Simulation summary

rhombohedral Y3CoO6 in #148 by HSE06 hybrid DFT => calculated smallest direct band-gap energy Eg,dir 4.53 eV
monoclinic Ti3Nb2C5 in #12, (101) surface plane by r2SCAN meta-GGA => surface formation energy 1.63 J m-2
triclinic LaB2O4Cl in #2 by r2SCAN+rVV10 => K0 83 GPa
rhombohedral Hf2ZrN in #166 by r2SCAN meta-GGA => area-weighted mean surface energy from the Wulff construction 1.844 J m-2, Wulff shape flatness 1, crystal elongation from the Wulff construction 1.07, sphericity of the equilibrium crystal shape 0.93, formation energy of a 5-nanometer particle -0.708 eV atom⁻¹
tetragonal NdCoSi in #129 by r2SCAN meta-GGA (remark: 4f moments left out) => net magnetization 0.00 μB per atom
chalcopyrite AgAlS2 in #122 by the study of doping limits (r2SCAN, against HSE06's band edges) => E_CBM − E_pin for n-type doping 1.13 eV, p-type doping limit relative to the valence band maximum -0.04 eV, higher of the two doping limits, each measured into the gap from its band edge 1.13 eV
orthorhombic La3Pd4P4 in #71 by r2SCAN meta-GGA => net magnetization 0.00 μB per atom
tetragonal Hf2SiAs3 in #115, (001) surface plane by r2SCAN meta-GGA => NH3 adsorption energy ΔE_ads in the molecular state from r2SCAN -0.65 eV
chalcopyrite AgAlSe2 in I-42d, (211) surface by r2SCAN+rVV10 => surface formation energy 0.65 J m-2
orthorhombic BaGa2Se4 in #66, (011) surface plane by r2SCAN+rVV10 => surface formation energy 0.37 J m-2
tetragonal BaO2, (001) surface plane, sites: 1 by the study of adsorption in the RPA (on RPBE's orbitals and r2SCAN's structures) => RPA adsorption energy of F 0.95 eV
monoclinic Li2In2GeSe6 in #9 by r2SCAN+rVV10 => net magnetization 0.00 μB per atom
tetragonal Sc3SiC in #127 by r2SCAN meta-GGA => density 3.37 g cm⁻³, E_hull (compound itself excluded from the hull) -44 meV per atom, cohesive energy of the solid 5.65 eV atom⁻¹, density of states at the Fermi level 0.50 per eV per atom
orthorhombic Dy2Ni2Tl in #65, (010) surface plane by the study of adsorption in the RPA (on RPBE's orbitals and structures) => RPA site-preference energy of CO (top minus best other site) 0.49 eV
cubic Sc3RhO6 in #206 by HSE06 hybrid DFT => calculated band gap Eg 3.13 eV
tetragonal ScB4 in #127 by DFT-LDA => net magnetization 0.00 μB per atom